First-principles data

titanium disilicide (space group Cmcm, no. 63), V_Si–Ar complex, the lowest of the inequivalent Si sites, Ar next to 4 Ti and 8 Si by PBEsol on rescaled r2SCAN geometries (remark: not checked against measurements; the lowest interstitial has a host atom off its site, which may take a high barrier to reach; the small cell strains the interstitial, raising its energy; includes the vacancy's move to another kind of site) -> ZPE-uncorrected E_bind(Ar_i–vacancy) with attraction taken as positive 4.86 eV, zero-point-corrected vacancy binding energy E_bind of interstitial Ar (ZPE from r2SCAN, positive when binding is favorable) 4.87 eV